{"compound": "C2HfSi", "space_group": "Pmc21, orthorhombic", "system": "(0 1 0) facet, 18.6 Å thick layer", "method": "r²SCAN", "IP [eV]": 3.65}
{"compound": "Ga4In2S3Te3", "space_group": "Cm, monoclinic", "system": "sheet, thickness 1 layer", "method": "rVV10", "remark": "doubtful", "IP [eV]": 5.74}
{"compound": "Cl6HgK2Mn", "space_group": "P-1, triclinic", "system": "(1 1 0) facet, 3.6 Å thick layer", "method": "r²SCAN+rVV10", "remark": "not the ground state", "IP [eV]": 5.29}
{"compound": "H2PdRb2", "space_group": "I4/mmm, tetragonal", "system": "(0 0 1) facet, 12.7 Å thick layer", "method": "r²SCAN", "IP [eV]": 1.86}
{"compound": "CdMg2Se2Te", "space_group": "Cmc21, orthorhombic", "system": "(1 0 0) facet, 6.5 Å thick layer", "method": "HSE", "IP [eV]": 6.34}
{"compound": "ordered CdS0.5Te0.5", "space_group": "Pmn21, orthorhombic", "system": "(1 0 0) facet, 10.9 Å thick layer", "method": "r²SCAN+D3(BJ)", "IP [eV]": 5.82}
{"compound": "Cd3Se2Te", "space_group": "Imm2, orthorhombic", "system": "(0 1 0) facet, 19.8 Å thick layer", "method": "GGA-PBEsol", "IP [eV]": 5.36}
{"compound": "digallium pentatelluride", "space_group": "Cmc21, orthorhombic", "system": "sheet, thickness 1 layer", "method": "LDA", "IP [eV]": 4.93}
{"compound": "USb2O6", "space_group": "C2/m", "system": "sheet, 2 layers", "method": "HSE06+D3(BJ)", "IP [eV]": 6.51}
{"compound": "Ag2Se4W", "system": "tungsten-site vanadium in a sheet, substituted fraction x = 1/4", "method": "HSE", "IP [eV]": 5.70}
{"compound": "Bi2F8Fe", "space_group": "C2/m, monoclinic", "system": "(1 0 0) facet, 9.3 Å thick layer", "method": "r²SCAN", "IP [eV]": 2.96}
{"compound": "AuHS", "space_group": "Aem2", "system": "sheet, 3 layers", "method": "rVV10", "IP [eV]": 4.82}
{"compound": "chromium(III) oxychloride", "system": "sheet", "method": "LAK", "IP [eV]": 6.75}
{"compound": "GeSi2", "space_group": "I41/amd, tetragonal", "system": "(1 0 0) facet, d_slab = 7.8 Å, hydrogen termination", "method": "LDA", "IP [eV]": 4.51}
{"compound": "CrCu2Se4", "space_group": "P-42m, tetragonal", "system": "sheet, 2-layer stack", "method": "r²SCAN-L", "IP [eV]": 4.98}
{"compound": "ilmenite zinc metastannate", "system": "(11-20) facet, 8.0 Å thick layer", "method": "LDA", "IP [eV]": 7.35}
{"compound": "zinc tetracyanoborate", "space_group": "P-3m1, trigonal", "system": "sheet, thickness 1 layer", "method": "HSE06+D3", "IP [eV]": 10.82}
{"compound": "Ba5Bi2O2", "space_group": "C2/m", "system": "(010) surface, 5.5 Å film", "method": "N12", "IP [eV]": 1.76}
{"compound": "Cd4Se2Te3Zn", "space_group": "Imm2, orthorhombic", "system": "(0 1 0) facet, 6.6 Å thick layer", "method": "GGA-PBEsol", "IP [eV]": 5.25}
{"compound": "ordered In0.5Al0.5S", "space_group": "I4/mcm, tetragonal", "system": "(1 0 0) facet, 7.8 Å thick layer", "method": "r²SCAN+D4", "IP [eV]": 5.16}
{"compound": "ordered Cs0.2Rb0.8Br", "space_group": "Immm, orthorhombic", "system": "(0 0 1) facet, 12.2 Å thick layer", "method": "r²SCAN", "IP [eV]": 5.59}
{"compound": "Mn2NiO8", "space_group": "P-3, trigonal", "system": "sheet, thickness 1 layer", "method": "HISS", "IP [eV]": 9.42}
{"compound": "lead selenide", "space_group": "P63/mmc, hexagonal", "system": "(10-10) facet, 7.3 Å thick layer", "method": "r²SCAN+rVV10", "IP [eV]": 5.00}
{"compound": "H2Rb2Te", "space_group": "C2/c, monoclinic", "system": "(0 1 0) facet, 5.9 Å thick layer", "method": "LDA", "IP [eV]": 3.53}